At the PET-OMat-S (machine-learned potential) level, Mg2NiZn (space group Fm-3m) shows a formation energy of -0.12 eV per atom.
According to HSE, trigonal NbWC (space group P$\bar{3}$m1, #164) has a formation energy of -0.36 eV per atom.
At the GGA-PBEsol level, cubic TaGaBa$_{2}$O$_{6}$ (space group Fm$\bar{3}$m, #225) shows a formation energy of -2.84 eV per atom.
According to GGA-PBEsol, GaAlNP (space group R3m) has a formation energy of -0.41 eV per atom.
According to GGA-PBEsol, tetragonal HgNaSb (space group P4/nmm, #129) has a formation energy of -0.22 eV per atom.
At the PET-OMat-S (machine-learned potential) level, tetragonal InZnRh$_{2}$ (space group P4/mmm, #123) shows a formation energy of -0.42 eV per atom.
According to HSE, SrGaTaO5 (space group C2/c) (remark: doubtful: it includes the strain energy of another functional's geometry) has a formation energy of -2.80 eV per atom.
According to GGA-PBEsol, monoclinic Rb$_{4}$H$_{2}$O$_{2}$BrCl (space group Pm, #6) has a formation energy of -1.57 eV per atom.